DFT results

## Y5Pb3 (space group P63/mcm)
PET-OMAD-S (machine-learned potential) results
cell volume per atom: 28 Å^3/atom

## Ca3Ag3SbPAs (space group P-6)
GGA-PBEsol results
length of lattice vector a: 7.158 Å
c-axis lattice parameter: 4.303 Å
theoretical density: 5.840 g/cc
mean nearest-neighbor separation: 2.790 Å

## RuNi2Ge (space group Fm-3m), on the lattice of RuNi2Sn
GGA-PBE results
density of electronic states g(E) within roughly 0.2 eV on either side of the Fermi level: 1.399 states/eV per atom
average band velocity magnitude at E_F: 2.128 10⁵ m/s
spin polarisation near the Fermi level: -38.55 %
maximum site-projected spin moment: 0.924 μ_B

## TiPdGe (space group P-62m)
GGA-PBEsol results
density of electronic states g(E) within roughly 0.2 eV on either side of the Fermi level: 0.513 states/eV per atom

## Ti3Co3GeSi2 (space group P-6)
MACE-MPA-0 (machine-learned potential) results
remark: without LO-TO splitting
highest Γ-point phonon frequency: 410 cm⁻¹

## MnPt2Pd9 (space group P-3m1), on the lattice of MnPt2Ni9
r²SCAN results
remark: doubtful
density of electronic states g(E) within roughly 0.4 eV on either side of the Fermi level: 0.939 states/eV per atom
spin polarisation near the Fermi level: 0.52 %

## Li2MgNb2O7 (space group I4/mmm)
r²SCAN+rVV10 results
cell volume per atom: 11 Å^3/atom

## LiAu2CuSe2 (space group P-6m2)
GGA-PBEsol results
theoretical density: 10.53 g/cc
mean nearest-neighbor separation: 2.661 Å
length of lattice vector a: 4.540 Å
c-axis lattice parameter: 5.499 Å
Au-site bond length averaged over the 14 nearest neighbours: 2.930 Å